According to DFT (r2SCAN), Sc₄Nb₄BiAs₃ in Amm2 has a formation energy per atom of -0.8 eV atom⁻¹.
At the r2SCAN+SOC level, MgSn₂Sb₂ in Cmc2₁ (remark: doubtful: it includes the strain energy of another functional's geometry) shows a formation energy per atom of 0.0 eV atom⁻¹.
At the OFR2 level, Au8Sb in I4/mmm (remark: doubtful: it includes the strain energy of another functional's geometry) shows a formation energy per atom of 0.1 eV atom⁻¹.
At the r2SCAN+rVV10 level, Pb₂Bi₂S₅ in P-3m1 shows a formation energy per atom of -0.6 eV atom⁻¹.
At the MS1 level, PbGeSi₁₄C₄ in P1 (remark: doubtful: it includes the strain energy of another functional's geometry) shows a formation energy per atom of 0.3 eV atom⁻¹.
According to r2SCAN+D3(BJ), MgBi₂F₁₂ in P-1 has a formation energy per atom of -2.4 eV atom⁻¹.
According to MACE-MPA-0+D3(BJ) (machine-learned potential), an ultrathin sheet of Be₂H₃BO₅ in P1 (1-layer) has a formation energy per atom of -2.0 eV atom⁻¹.
According to DFT (PBEsol), ordered CuSn₀.₅Si₀.₅F₆ in P-1 (remark: doubtful) has a formation energy per atom of -2.3 eV atom⁻¹.
At the DFT (r2SCAN) level, Pb₃S₂Se in P2₁/m shows a formation energy per atom of -0.7 eV atom⁻¹.
At the DFT (r2SCAN) level, LaO₂ in Immm shows a formation energy per atom of -3.1 eV atom⁻¹.
At the DFT-LDA level, Mg3V2O8 in Cmce (remark: doubtful: it includes the strain energy of another functional's geometry) shows a formation energy per atom of -2.9 eV atom⁻¹.
At the MACE-MPA-0+D3(BJ) (machine-learned potential) level, TaSbO₅ in Pmc2₁ (remark: doubtful) shows a formation energy per atom of -2.2 eV atom⁻¹.
At the DFT (r2SCAN) level, Ca₄Mg₆ZnIn₃ in P1 shows a formation energy per atom of -0.3 eV atom⁻¹.
According to hybrid DFT (HSE06), La₃Y₂ in R-3m (remark: doubtful: it includes the strain energy of another functional's geometry) has a formation energy per atom of 0.0 eV atom⁻¹.
According to mBEEF, In₂Al₅P₄Sb₃ in Cm (remark: doubtful: it includes the strain energy of another functional's geometry) has a formation energy per atom of -0.4 eV atom⁻¹.
At the DFT (r2SCAN) level, Mg2Rh6C in Fm-3m shows a formation energy per atom of -0.3 eV atom⁻¹.
At the DFT (r2SCAN) level, MgCr5Te3Se5 in Cm shows a formation energy per atom of -0.7 eV atom⁻¹.
According to MACE-MPA-0 (machine-learned potential), WFePt₂ in P4/mmm has a formation energy per atom of -0.2 eV atom⁻¹.
At the DFT-LDA level, NiAu₂ in I4/mmm (remark: doubtful: it includes the strain energy of another functional's geometry) shows a formation energy per atom of 0.0 eV atom⁻¹.
At the rMS-RPBEl level, ordered InSb₂O₄Br₀.₅Cl₀.₅ in I4/mmm (remark: doubtful: it includes the strain energy of another functional's geometry) shows a formation energy per atom of -1.1 eV atom⁻¹.
At the DFT (PBEsol) level, ordered Zn₀.₂Cd₀.₈S₀.₆Se₀.₄ in Immm shows a formation energy per atom of -0.5 eV atom⁻¹.
At the DFT (r2SCAN) level, MgTi₂Sn in P4/mmm shows a formation energy per atom of -0.2 eV atom⁻¹.
According to DFT (PBEsol), Hf₂TiRu₄Al in Pmmm has a formation energy per atom of -0.7 eV atom⁻¹.
According to SevenNet-l3i5 (machine-learned potential), MgMo4Ir5 in P4/mmm has a formation energy per atom of -0.3 eV atom⁻¹.